Calculated properties

Within two-component LDA, Fe11O12 in P-1 is found to have a defect-free positron lifetime τ_bulk of 167 ps. τ-manganese aluminum was studied in r2SCAN, with the LDA for the positron, where its defect-free positron lifetime τ_bulk equals 125 ps. Within r2SCAN, with the LDA for the positron, A15 Nb3Si is found to have a defect-free positron lifetime τ_bulk of 123 ps. ScNi5 in P6/mmm was studied in r2SCAN, with the LDA for the positron, where its defect-free positron lifetime τ_bulk equals 119.3 ps. Within r2SCAN, with the LDA for the positron, ZrFeCo in Imma, No. 74 is found to have a defect-free positron lifetime τ_bulk of 113 ps. Within r2SCAN, with the LDA for the positron, Sc2InS in P63/mmc is found to have a defect-free positron lifetime τ_bulk of 186 ps. Within r2SCAN, with the LDA for the positron, Ir3Zn5 in Cmmm (vacancy: Ir1) is found to have a defect-free positron lifetime τ_bulk of 113 ps. Within r2SCAN, with the LDA for the positron, Cu6Sn5 in C2/c, No. 15 is found to have a defect-free positron lifetime τ_bulk of 157.4 ps. Within r2SCAN, with the LDA for the positron, ScWN3 in R3c, No. 161 is found to have a defect-free positron lifetime τ_bulk of 143 ps. Within r2SCAN, with the LDA for the positron, W2C (ditungsten carbide) in P-31m, No. 162 is found to have a defect-free positron lifetime τ_bulk of 107 ps. BaCu2SnSe4 (CBTSe) in Ama2, No. 40 was studied in r2SCAN, with the LDA for the positron, where its defect-free positron lifetime τ_bulk equals 254 ps. Within r2SCAN, with the LDA for the positron, Mn2Sb2O7 (manganese pyroantimonate) in Fd-3m, No. 227 is found to have a defect-free positron lifetime τ_bulk of 152 ps. ErPt2Si2 in I4/mmm, No. 139 (vacancy: Pt) was studied in r2SCAN, with the LDA for the positron, where its defect-free positron lifetime τ_bulk equals 155 ps. Within r2SCAN, with the LDA for the positron, CuAl2-type iron digermanide is found to have a defect-free positron lifetime τ_bulk of 127.4 ps. Within r2SCAN, with the LDA for the positron, full-Heusler Co2TiGa is found to have a defect-free positron lifetime τ_bulk of 104 ps. Within r2SCAN, with the LDA for the positron, ScNbN2 in P63/mmc, No. 194 is found to have a defect-free positron lifetime τ_bulk of 111 ps.